Calculated properties

[perturbation theory (r2SCAN+U)] monoclinic Zn₂WO₄ in C2/c: electronic dielectric constant supplied to AMSET = 6.3
[perturbation theory (r2SCAN)] monoclinic RbBiO₂ in C2/c: electronic dielectric constant supplied to AMSET = 3.8